Simulation summary

## an As dangling bond (backed by one Al, one Ga and one In) near the interface of Al2O3 on As-terminated In0.5Ga0.5As(001), 1.0 Å into the In0.5Ga0.5As from interface 2, the lower As-terminated (001) face of In0.5Ga0.5As against Al2O3, total charge 0, reaction: As-H + H′2 → As-H′ + HH′
DFT-HSE06 results
remark: one path at one site in one model; an end point may not be fully relaxed; the path dips below its end; not checked against measurements
energy of the final state relative to the neutral passivated site alone and H2 in the gas: 0.33 eV

## an N dangling bond (backed by three Ga) near the interface of Si3N4 on the polar faces of GaN, 0.8 Å into the GaN from interface 2, the N face, (000-1), of GaN against Si3N4, total charge 0, reaction: N-H + H′2 → N-H′ + HH′
r2SCAN+rVV10 results
remark: one path at one site in one model; an end point may not be fully relaxed; not checked against measurements
energy of the final state relative to the neutral passivated site alone and H2 in the gas: 0.26 eV

## an O dangling bond (backed by one Si) near the interface of SiO2 on Si0.75Ge0.25(001) strained to Si, 5.3 Å into the amorphous SiO2 from interface 1, total charge 0, reaction: O-H + H′2 → O-H′ + HH′
DFT-r2SCAN results
remark: one path at one site in one model; the products have a lower arrangement; the same calculation in HSE06 missed its lab check
energy of the final state relative to the neutral passivated site alone and H2 in the gas: 0.06 eV

## Ga dangling bond (two As and one O neighbours) near the interface of Al₂O₃ on Ga-terminated GaAs(001), 0.8 Å into the GaAs from interface 1, the upper cation-terminated (001) face of GaAs against Al2O3, total charge 0, reaction: Ga-H + H′2 → Ga-H′ + HH′
DFT-r2SCAN results
remark: one path at one site in one model; not checked against measurements
energy of the final state relative to the neutral passivated site alone and H2 in the gas: 0.66 eV